Within r2SCAN+rVV10, glassy Bi₀.₅₈W₀.₁₈Nb₀.₁₂Ta₀.₁₂Ox (remark: a learned potential made the glass) is found to have an isochoric specific heat capacity from harmonic phonons at 500 K of 0.309 J g⁻¹ K⁻¹ and an isochoric specific heat capacity from harmonic phonons at 600 K of 0.318 J g⁻¹ K⁻¹.

Within r²SCAN, amorphous Ni50W38B12 (remark: a learned potential made the glass) is found to have an isochoric specific heat capacity from harmonic phonons at 100 K of 0.136 J g⁻¹ K⁻¹, an isochoric specific heat capacity from harmonic phonons at 150 K of 0.177 J g⁻¹ K⁻¹, an isochoric specific heat capacity from harmonic phonons at 200 K of 0.200 J g⁻¹ K⁻¹, an isochoric specific heat capacity from harmonic phonons at 250 K of 0.213 J g⁻¹ K⁻¹, an isochoric specific heat capacity from harmonic phonons at 300 K of 0.222 J g⁻¹ K⁻¹ and an isochoric specific heat capacity from harmonic phonons at 400 K of 0.232 J g⁻¹ K⁻¹.

glassy Ge–Sb–Se (22 at.% Ge, 22 at.% Sb and 56 at.% Se) was studied in r2SCAN+rVV10 (remark: a learned potential made the glass), where its isochoric specific heat capacity from harmonic phonons at 500 K equals 0.282 J g⁻¹ K⁻¹ and its isochoric specific heat capacity from harmonic phonons at 600 K equals 0.283 J g⁻¹ K⁻¹.

glassy Ge–As–Te (18 at.% Ge, 30 at.% As and 52 at.% Te) was studied in r2SCAN+rVV10 (remark: a learned potential made the glass), where its isochoric specific heat capacity from harmonic phonons at 500 K equals 0.241 J g⁻¹ K⁻¹ and its isochoric specific heat capacity from harmonic phonons at 600 K equals 0.242 J g⁻¹ K⁻¹.

glassy Ge–As–Te (44 at.% Ge, 20 at.% As and 36 at.% Te) was studied in r2SCAN+rVV10 (remark: a learned potential made the glass), where its isochoric specific heat capacity from harmonic phonons at 100 K equals 0.197 J g⁻¹ K⁻¹, its isochoric specific heat capacity from harmonic phonons at 150 K equals 0.230 J g⁻¹ K⁻¹, its isochoric specific heat capacity from harmonic phonons at 200 K equals 0.245 J g⁻¹ K⁻¹, its isochoric specific heat capacity from harmonic phonons at 250 K equals 0.253 J g⁻¹ K⁻¹, its isochoric specific heat capacity from harmonic phonons at 300 K equals 0.258 J g⁻¹ K⁻¹ and its isochoric specific heat capacity from harmonic phonons at 400 K equals 0.262 J g⁻¹ K⁻¹.

amorphous Ni80Al20 was studied in r²SCAN (remark: a learned potential made the glass; some cells are partly ordered), where its isochoric specific heat capacity from harmonic phonons at 500 K equals 0.459 J g⁻¹ K⁻¹ and its isochoric specific heat capacity from harmonic phonons at 600 K equals 0.465 J g⁻¹ K⁻¹.

Within r2SCAN+rVV10, glassy silicon germanium oxide (Ge/(Si+Ge) = 0.15) (remark: a learned potential made the glass; the cells have voids) is found to have an isochoric specific heat capacity from harmonic phonons at 500 K of 0.884 J g⁻¹ K⁻¹ and an isochoric specific heat capacity from harmonic phonons at 600 K of 0.941 J g⁻¹ K⁻¹.

Within r2SCAN+rVV10, amorphous Hf47Si31Zr13Mg9 oxide (remark: a learned potential made the glass) is found to have an isochoric specific heat capacity from harmonic phonons at 100 K of 0.146 J g⁻¹ K⁻¹, an isochoric specific heat capacity from harmonic phonons at 150 K of 0.223 J g⁻¹ K⁻¹, an isochoric specific heat capacity from harmonic phonons at 200 K of 0.285 J g⁻¹ K⁻¹, an isochoric specific heat capacity from harmonic phonons at 250 K of 0.334 J g⁻¹ K⁻¹, an isochoric specific heat capacity from harmonic phonons at 300 K of 0.371 J g⁻¹ K⁻¹ and an isochoric specific heat capacity from harmonic phonons at 400 K of 0.422 J g⁻¹ K⁻¹.

amorphous Ge14Ga8Te78 was studied in r2SCAN+rVV10 (remark: a learned potential made the glass), where its isochoric specific heat capacity from harmonic phonons at 100 K equals 0.175 J g⁻¹ K⁻¹, its isochoric specific heat capacity from harmonic phonons at 150 K equals 0.195 J g⁻¹ K⁻¹, its isochoric specific heat capacity from harmonic phonons at 200 K equals 0.204 J g⁻¹ K⁻¹, its isochoric specific heat capacity from harmonic phonons at 250 K equals 0.208 J g⁻¹ K⁻¹, its isochoric specific heat capacity from harmonic phonons at 300 K equals 0.210 J g⁻¹ K⁻¹ and its isochoric specific heat capacity from harmonic phonons at 400 K equals 0.213 J g⁻¹ K⁻¹.

glassy As–Te–Se (24 at.% As, 8 at.% Te and 68 at.% Se) was studied in r2SCAN+rVV10 (remark: a learned potential made the glass), where its isochoric specific heat capacity from harmonic phonons at 500 K equals 0.299 J g⁻¹ K⁻¹ and its isochoric specific heat capacity from harmonic phonons at 600 K equals 0.301 J g⁻¹ K⁻¹.

melt-quenched amorphous Fe–Nb–Si–P (56 at.% Fe, 16 at.% Nb, 16 at.% Si and 12 at.% P) was studied in r²SCAN (remark: a learned potential made the glass), where its isochoric specific heat capacity from harmonic phonons at 100 K equals 0.228 J g⁻¹ K⁻¹, its isochoric specific heat capacity from harmonic phonons at 150 K equals 0.316 J g⁻¹ K⁻¹, its isochoric specific heat capacity from harmonic phonons at 200 K equals 0.365 J g⁻¹ K⁻¹, its isochoric specific heat capacity from harmonic phonons at 250 K equals 0.394 J g⁻¹ K⁻¹, its isochoric specific heat capacity from harmonic phonons at 300 K equals 0.411 J g⁻¹ K⁻¹ and its isochoric specific heat capacity from harmonic phonons at 400 K equals 0.430 J g⁻¹ K⁻¹.

glassy Si₀.₆₈B₀.₁₇La₀.₁₅Ox was studied in r2SCAN+rVV10 (remark: a learned potential made the glass), where its isochoric specific heat capacity from harmonic phonons at 500 K equals 0.783 J g⁻¹ K⁻¹ and its isochoric specific heat capacity from harmonic phonons at 600 K equals 0.834 J g⁻¹ K⁻¹.

glassy SiCaBOx (Si:Ca:B = 84:9:7) was studied in r2SCAN+rVV10 (remark: a learned potential made the glass), where its isochoric specific heat capacity from harmonic phonons at 500 K equals 0.968 J g⁻¹ K⁻¹ and its isochoric specific heat capacity from harmonic phonons at 600 K equals 1.03 J g⁻¹ K⁻¹.

amorphous Al46Ba20Mg19Si15 oxynitride with 16% N was studied in r2SCAN+rVV10 (remark: a learned potential made the glass), where its isochoric specific heat capacity from harmonic phonons at 100 K equals 0.214 J g⁻¹ K⁻¹, its isochoric specific heat capacity from harmonic phonons at 150 K equals 0.331 J g⁻¹ K⁻¹, its isochoric specific heat capacity from harmonic phonons at 200 K equals 0.428 J g⁻¹ K⁻¹, its isochoric specific heat capacity from harmonic phonons at 250 K equals 0.506 J g⁻¹ K⁻¹, its isochoric specific heat capacity from harmonic phonons at 300 K equals 0.567 J g⁻¹ K⁻¹ and its isochoric specific heat capacity from harmonic phonons at 400 K equals 0.651 J g⁻¹ K⁻¹.

glassy B₀.₈₈₄N₀.₁₁₆:H (31 at.% H, ρ = 1.175 g/cm³) was studied in r2SCAN+rVV10 (remark: a learned potential made the glass), where its isochoric specific heat capacity from harmonic phonons at 100 K equals 0.262 J g⁻¹ K⁻¹, its isochoric specific heat capacity from harmonic phonons at 150 K equals 0.482 J g⁻¹ K⁻¹, its isochoric specific heat capacity from harmonic phonons at 200 K equals 0.750 J g⁻¹ K⁻¹, its isochoric specific heat capacity from harmonic phonons at 250 K equals 1.03 J g⁻¹ K⁻¹, its isochoric specific heat capacity from harmonic phonons at 300 K equals 1.29 J g⁻¹ K⁻¹ and its isochoric specific heat capacity from harmonic phonons at 400 K equals 1.70 J g⁻¹ K⁻¹.

Within r²SCAN, melt-quenched amorphous Fe–Ni–B (65 at.% Fe, 19 at.% Ni and 16 at.% B) (remark: a learned potential made the glass) is found to have an isochoric specific heat capacity from harmonic phonons at 500 K of 0.481 J g⁻¹ K⁻¹ and an isochoric specific heat capacity from harmonic phonons at 600 K of 0.489 J g⁻¹ K⁻¹.

Within r2SCAN+rVV10, amorphous Ge14Te78Se8 (remark: a learned potential made the glass) is found to have an isochoric specific heat capacity from harmonic phonons at 100 K of 0.175 J g⁻¹ K⁻¹, an isochoric specific heat capacity from harmonic phonons at 150 K of 0.194 J g⁻¹ K⁻¹, an isochoric specific heat capacity from harmonic phonons at 200 K of 0.202 J g⁻¹ K⁻¹, an isochoric specific heat capacity from harmonic phonons at 250 K of 0.207 J g⁻¹ K⁻¹, an isochoric specific heat capacity from harmonic phonons at 300 K of 0.209 J g⁻¹ K⁻¹ and an isochoric specific heat capacity from harmonic phonons at 400 K of 0.212 J g⁻¹ K⁻¹.

Within r2SCAN+rVV10, an amorphous solid of 82.9% SiO2, 11.5% B2O3, 4.3% Na2O, 1.3% Al2O3 by moles (remark: a learned potential made the glass) is found to have an isochoric specific heat capacity from harmonic phonons at 100 K of 0.288 J g⁻¹ K⁻¹, an isochoric specific heat capacity from harmonic phonons at 150 K of 0.438 J g⁻¹ K⁻¹, an isochoric specific heat capacity from harmonic phonons at 200 K of 0.566 J g⁻¹ K⁻¹, an isochoric specific heat capacity from harmonic phonons at 250 K of 0.674 J g⁻¹ K⁻¹, an isochoric specific heat capacity from harmonic phonons at 300 K of 0.767 J g⁻¹ K⁻¹ and an isochoric specific heat capacity from harmonic phonons at 400 K of 0.912 J g⁻¹ K⁻¹.

glassy Si₀.₅₆₈N₀.₄₃₂:H (26 at.% H, ρ = 2.024 g/cm³) was studied in r2SCAN+rVV10 (remark: a learned potential made the glass), where its isochoric specific heat capacity from harmonic phonons at 100 K equals 0.246 J g⁻¹ K⁻¹, its isochoric specific heat capacity from harmonic phonons at 150 K equals 0.415 J g⁻¹ K⁻¹, its isochoric specific heat capacity from harmonic phonons at 200 K equals 0.569 J g⁻¹ K⁻¹, its isochoric specific heat capacity from harmonic phonons at 250 K equals 0.703 J g⁻¹ K⁻¹, its isochoric specific heat capacity from harmonic phonons at 300 K equals 0.816 J g⁻¹ K⁻¹ and its isochoric specific heat capacity from harmonic phonons at 400 K equals 0.986 J g⁻¹ K⁻¹.

Within r²SCAN, melt-quenched amorphous Fe–Cr–B (59 at.% Fe, 9 at.% Cr and 32 at.% B) (remark: a learned potential made the glass) is found to have an isochoric specific heat capacity from harmonic phonons at 100 K of 0.221 J g⁻¹ K⁻¹, an isochoric specific heat capacity from harmonic phonons at 150 K of 0.334 J g⁻¹ K⁻¹, an isochoric specific heat capacity from harmonic phonons at 200 K of 0.408 J g⁻¹ K⁻¹, an isochoric specific heat capacity from harmonic phonons at 250 K of 0.459 J g⁻¹ K⁻¹, an isochoric specific heat capacity from harmonic phonons at 300 K of 0.493 J g⁻¹ K⁻¹ and an isochoric specific heat capacity from harmonic phonons at 400 K of 0.535 J g⁻¹ K⁻¹.

Within r2SCAN+rVV10, amorphous La58Si42 oxide (remark: a learned potential made the glass) is found to have an isochoric specific heat capacity from harmonic phonons at 500 K of 0.488 J g⁻¹ K⁻¹ and an isochoric specific heat capacity from harmonic phonons at 600 K of 0.508 J g⁻¹ K⁻¹.

amorphous Fe69P24Co7 was studied in r²SCAN (remark: a learned potential made the glass), where its isochoric specific heat capacity from harmonic phonons at 100 K equals 0.252 J g⁻¹ K⁻¹, its isochoric specific heat capacity from harmonic phonons at 150 K equals 0.348 J g⁻¹ K⁻¹, its isochoric specific heat capacity from harmonic phonons at 200 K equals 0.400 J g⁻¹ K⁻¹, its isochoric specific heat capacity from harmonic phonons at 250 K equals 0.430 J g⁻¹ K⁻¹, its isochoric specific heat capacity from harmonic phonons at 300 K equals 0.449 J g⁻¹ K⁻¹ and its isochoric specific heat capacity from harmonic phonons at 400 K equals 0.469 J g⁻¹ K⁻¹.

Within r2SCAN+rVV10, glassy Si₀.₅₈₈N₀.₄₁₂:H (15 at.% H, ρ = 2.273 g/cm³) (remark: a learned potential made the glass) is found to have an isochoric specific heat capacity from harmonic phonons at 100 K of 0.230 J g⁻¹ K⁻¹, an isochoric specific heat capacity from harmonic phonons at 150 K of 0.397 J g⁻¹ K⁻¹, an isochoric specific heat capacity from harmonic phonons at 200 K of 0.543 J g⁻¹ K⁻¹, an isochoric specific heat capacity from harmonic phonons at 250 K of 0.667 J g⁻¹ K⁻¹, an isochoric specific heat capacity from harmonic phonons at 300 K of 0.768 J g⁻¹ K⁻¹ and an isochoric specific heat capacity from harmonic phonons at 400 K of 0.915 J g⁻¹ K⁻¹.

glassy Si-Ca-O-N (cation ratio Si:Ca = 51:49, N/(N+O) = 0.26) was studied in r2SCAN+rVV10 (remark: a learned potential made the glass), where its isochoric specific heat capacity from harmonic phonons at 100 K equals 0.276 J g⁻¹ K⁻¹, its isochoric specific heat capacity from harmonic phonons at 150 K equals 0.429 J g⁻¹ K⁻¹, its isochoric specific heat capacity from harmonic phonons at 200 K equals 0.549 J g⁻¹ K⁻¹, its isochoric specific heat capacity from harmonic phonons at 250 K equals 0.644 J g⁻¹ K⁻¹, its isochoric specific heat capacity from harmonic phonons at 300 K equals 0.719 J g⁻¹ K⁻¹ and its isochoric specific heat capacity from harmonic phonons at 400 K equals 0.825 J g⁻¹ K⁻¹.